According to r2SCAN+rVV10, Mg substituting for Au in KAuSe (space group Cmcm) (1 in 8) (remark: doubtful: a missing or small moment may come from starting with too little spin, or none) has a computed widest band gap in the vicinity of the Fermi level of 0.995 eV and a computed highest occupied to lowest unoccupied eigenvalue gap of 0.000 eV.